Relaxed structures from a DFT study of P substituting for Al at the Σ5 (210)[001] symmetric tilt grain boundary in CsCl-type RuAl

They can include metastable forms and reference structures, such as a clean host or a free molecule. Learned potentials proposed many of the starting structures, and made any amorphous part.

A bicrystal and its third vector (Al101PRu102), relaxed in r2SCAN:
204
Lattice="8.9491 0 0 0 13.3405 0.0035 0 0.006 23.0939" pbc="T T T"
Al 1.492 8.794 0.238
Al 4.473 8.795 0.237
Al 7.46 8.795 0.237
Ru 0 10.867 0.196
Ru 2.983 10.867 0.196
Ru 5.966 10.866 0.196
Al 1.492 2.014 0.324
Al 4.477 2.013 0.324
Al 7.456 2.013 0.324
Ru 0 4.003 0.518
Ru 2.983 4.003 0.518
Ru 5.966 4.002 0.521
Al 1.492 5.8 1.622
Al 4.475 5.799 1.623
Al 7.458 5.799 1.623
Al 1.492 12.456 1.632
Al 4.475 12.455 1.632
Al 7.458 12.455 1.632
Ru 0 1.163 2.048
Ru 2.984 1.163 2.048
Ru 0 7.883 1.981
Ru 2.983 7.883 1.981
Ru 5.966 7.88 1.977
Ru 5.966 1.163 2.053
Al 1.492 3.218 2.709
Al 4.474 3.218 2.711
Al 7.458 3.218 2.711
Al 1.492 9.859 2.737
Al 4.476 9.857 2.739
Al 7.457 9.857 2.739
Ru 0.001 5.165 3.461
Ru 2.983 5.165 3.461
Ru 5.966 5.165 3.462
Ru 0 11.794 3.463
Ru 2.983 11.795 3.463
Ru 5.966 11.795 3.464
Al 1.492 0.49 4.092
Al 4.473 0.488 4.1
Al 7.46 0.488 4.1
Al 1.492 7.203 4.051
Al 4.474 7.203 4.051
Al 7.458 7.203 4.051
Ru 0.001 2.486 4.701
Ru 2.983 2.486 4.7
Ru 5.966 2.485 4.703
Ru 0.001 9.168 4.727
Ru 2.983 9.168 4.727
Ru 5.966 9.166 4.725
Al 1.492 4.457 5.443
Al 4.475 4.458 5.443
Al 7.457 4.458 5.443
Al 1.492 11.109 5.524
Al 4.475 11.11 5.523
Al 7.457 11.11 5.523
Ru 0 6.509 6.045
Ru 2.982 6.509 6.045
Ru 5.966 6.512 6.046
Ru 0.009 13.131 6.083
Ru 2.975 13.131 6.083
Ru 5.966 13.131 6.082
Al 1.492 1.822 6.696
Al 4.473 1.817 6.696
Al 7.46 1.817 6.696
Al 1.491 8.5 6.71
Al 4.47 8.5 6.709
Al 7.462 8.499 6.709
Ru 2.986 3.799 7.431
Ru 5.966 3.8 7.431
Ru 8.946 3.799 7.43
Ru 0.002 10.415 7.562
Ru 2.981 10.415 7.562
Ru 5.966 10.398 7.556
Al 1.491 5.821 7.955
Al 4.477 5.83 7.957
Al 7.455 5.831 7.957
Al 4.444 12.481 8.036
Al 7.489 12.481 8.036
Al 1.492 12.468 8.081
Ru 0.002 1.16 8.723
Ru 2.981 1.161 8.723
Ru 5.966 1.156 8.719
Ru 0.001 7.778 8.807
Ru 2.981 7.778 8.807
Ru 5.966 7.804 8.813
Al 1.491 3.087 9.439
Al 4.48 3.076 9.448
Al 7.452 3.076 9.448
Al 1.491 9.701 9.636
Al 4.441 9.714 9.686
Al 7.491 9.713 9.686
Ru 2.987 5.171 9.934
Ru 5.966 5.186 9.931
Ru 8.946 5.171 9.934
Ru 5.966 11.837 9.983
Ru 0.046 11.841 10.187
Ru 2.937 11.841 10.187
Al 4.472 0.548 10.582
Al 7.46 0.548 10.583
Al 1.492 0.601 10.592
Ru 1.491 7.116 10.786
Ru 4.461 7.133 10.786
Ru 7.47 7.133 10.786
Ru 2.987 2.488 11.737
Ru 5.965 2.468 11.738
Ru 8.944 2.488 11.738
Al 1.492 4.544 11.783
Al 4.483 4.551 11.784
Al 7.449 4.551 11.784
P 1.491 11.243 11.885
Al 4.584 11.334 11.872
Al 7.348 11.334 11.872
Ru 5.966 9.309 12.06
Ru 0.025 9.444 12.077
Ru 2.957 9.444 12.077
Al 1.491 0.94 13.173
Al 4.472 0.886 13.17
Al 7.459 0.886 13.17
Al 1.492 7.572 13.156
Al 4.453 7.554 13.169
Al 7.479 7.554 13.169
Ru 0.001 5.47 13.516
Ru 2.982 5.47 13.516
Ru 5.966 5.475 13.525
Ru 0.042 12.16 13.455
Ru 2.94 12.16 13.455
Ru 5.966 12.185 13.649
Al 1.491 3.498 14.289
Al 4.477 3.49 14.281
Al 7.455 3.49 14.281
Al 1.491 10.131 14.3
Al 4.459 10.133 14.265
Al 7.473 10.133 14.265
Ru 2.984 1.544 14.995
Ru 5.965 1.546 14.999
Ru 8.947 1.544 14.995
Ru 0.004 8.183 15.006
Ru 2.979 8.183 15.006
Ru 5.966 8.188 14.997
Al 1.492 6.145 15.592
Al 4.475 6.15 15.595
Al 7.458 6.15 15.595
Al 1.491 12.847 15.598
Al 4.457 12.857 15.637
Al 7.475 12.856 15.637
Ru 0 10.875 16.24
Ru 2.983 10.875 16.24
Ru 5.966 10.864 16.248
Ru 2.985 4.181 16.264
Ru 5.966 4.184 16.264
Ru 8.947 4.181 16.264
Al 1.491 8.895 16.99
Al 4.476 8.893 16.985
Al 7.457 8.893 16.985
Al 1.492 2.244 17.058
Al 4.475 2.241 17.059
Al 7.457 2.241 17.059
Ru 0.006 0.218 17.608
Ru 2.977 0.218 17.608
Ru 5.966 0.218 17.612
Ru 0.001 6.843 17.59
Ru 2.983 6.843 17.59
Ru 5.966 6.845 17.589
Al 1.492 4.855 18.244
Al 4.476 4.856 18.246
Al 7.457 4.856 18.246
Al 1.491 11.534 18.239
Al 4.475 11.534 18.24
Al 7.457 11.534 18.24
Ru 0 9.553 18.974
Ru 2.984 9.553 18.974
Ru 5.966 9.551 18.978
Ru 5.967 2.95 19.093
Ru 0 2.951 19.093
Ru 2.984 2.951 19.093
Al 1.492 7.525 19.502
Al 4.475 7.525 19.503
Al 7.458 7.525 19.503
Al 1.492 0.866 19.574
Al 4.472 0.865 19.57
Al 7.46 0.865 19.57
Ru 0 12.186 20.263
Ru 2.983 12.185 20.263
Ru 5.966 12.186 20.263
Ru 0.001 5.562 20.351
Ru 2.983 5.562 20.351
Ru 5.966 5.563 20.35
Al 1.492 10.274 20.997
Al 4.475 10.274 20.997
Al 7.458 10.274 20.997
Al 1.492 3.64 21.228
Al 4.475 3.642 21.23
Al 7.458 3.642 21.23
Ru 0.001 8.178 21.478
Ru 2.982 8.178 21.478
Ru 5.966 8.177 21.481
Ru -0.001 1.508 21.584
Ru 2.984 1.508 21.584
Ru 5.966 1.508 21.581
Al 1.492 12.803 22.131
Al 4.475 12.802 22.131
Al 7.458 12.802 22.131
Ru 1.492 6.214 22.326
Ru 4.475 6.215 22.327
Ru 7.458 6.215 22.327

A bicrystal and its third vector (Al33PRu34), relaxed in r2SCAN:
68
Lattice="2.983 0 0 0 13.3405 -0.0003 0 -0.0005 23.0752" pbc="T T T"
Al 1.493 8.807 0.239
Ru 0.001 10.877 0.188
Al 1.493 2.017 0.325
Ru 0.001 4.007 0.516
Al 1.493 5.804 1.623
Al 1.493 12.455 1.632
Ru 0.001 7.888 1.98
Ru 0.001 1.163 2.052
Al 1.493 3.222 2.708
Al 1.493 9.856 2.753
Ru 0.001 5.168 3.459
Ru 0.001 11.796 3.461
Al 1.493 0.482 4.105
Al 1.493 7.209 4.051
Ru 0.001 2.482 4.695
Ru 0.001 9.17 4.739
Al 1.493 4.457 5.438
Al 1.493 11.117 5.521
Ru 0.001 6.512 6.042
Ru 0.001 13.129 6.097
Al 1.493 1.815 6.692
Al 1.493 8.506 6.719
Ru 0.001 3.79 7.422
Ru 0.001 10.432 7.567
Al 1.493 5.816 7.946
Al 1.493 12.461 8.072
Ru 0.001 1.14 8.724
Ru 0.001 7.772 8.802
Al 1.493 3.083 9.423
Al 1.493 9.703 9.594
Ru 0.001 5.174 9.928
Ru 0.001 11.83 10.257
Al 1.493 0.602 10.58
Ru 1.493 7.115 10.78
Ru 0.001 2.484 11.726
Al 1.493 4.549 11.776
P 1.492 11.223 11.878
Ru 0.001 9.475 12.076
Al 1.493 0.926 13.153
Al 1.493 7.544 13.153
Ru 0.001 12.126 13.385
Ru 0.001 5.46 13.51
Al 1.492 3.487 14.281
Al 1.492 10.118 14.313
Ru 0.001 1.518 14.969
Ru 0.001 8.173 14.982
Al 1.493 6.136 15.586
Al 1.493 12.844 15.604
Ru 0.001 10.883 16.218
Ru 0.001 4.167 16.252
Al 1.493 2.234 17.042
Al 1.493 8.891 16.967
Ru 0.001 0.214 17.589
Ru 0.001 6.841 17.574
Al 1.493 4.853 18.23
Al 1.493 11.533 18.225
Ru 0.001 9.551 18.952
Ru 0.001 2.948 19.078
Al 1.493 7.524 19.485
Al 1.493 0.861 19.551
Ru 0.001 12.185 20.246
Ru 0.001 5.56 20.338
Al 1.493 10.271 20.973
Al 1.493 3.641 21.216
Ru 0.001 8.178 21.459
Ru 0.001 1.506 21.564
Al 1.493 12.8 22.113
Ru 1.493 6.219 22.312
